an antiparallel bilayer of CdBr2 on InSe in AbbA CbA stacking, sites lettered from the bottom, anions in capitals, strained to a common lattice
functional: rev-vdW-DF2
remark: not checked against measurements; sensitive to the choice of valence shells
energy relative to AbbA BaC stacking: -3.48 meV per unit cell
interlayer spacing between the facing atomic planes: 3.077 Å

AbbA AcB-stacked antiparallel heterobilayer of PtS2 on GaS, sites lettered from the bottom, anions in capitals, strained to a common lattice
functional: LDA
remark: not checked against measurements
energy relative to AbbA BaC stacking: 61.39 meV per unit cell
interlayer spacing between the facing atomic planes: 3.658 Å
electrostatic potential step (vacuum above minus below): -64.0 mV

an antiparallel bilayer of SnS2 on GaS midway between AbbA BaC and AbbA CbA stacking, sites lettered from the bottom, anions in capitals, strained to a common lattice
functional: optB86b-vdW
remark: not checked against measurements; sensitive to the choice of valence shells
energy relative to AbbA BaC stacking: 13.65 meV per unit cell
interlayer spacing between the facing atomic planes: 3.170 Å

an antiparallel bilayer of HfS2 on GaS with its upper layer shifted 7/12 of the cell's long diagonal from AbbA AcB stacking, sites lettered from the bottom, anions in capitals, strained to a common lattice, AbbA BaC is at 1/3
functional: r2SCAN+rVV10
remark: not checked against measurements
energy relative to AbbA BaC stacking: -0.89 meV per unit cell
interlayer spacing between the facing atomic planes: 3.148 Å
electrostatic potential step (vacuum above minus below): -37.7 mV

antiparallel two-layer stack with the lower GaSe layer on AbbA sites and the upper SnS2 layer on CbA sites, sites lettered from the bottom, anions in capitals, strained to a common lattice
functional: HSE06-D3(BJ) on r2SCAN+rVV10 geometries
remark: not checked against measurements; sensitive to the layer spacing, which this method didn't relax
energy relative to AbbA BaC stacking: -2.78 meV per unit cell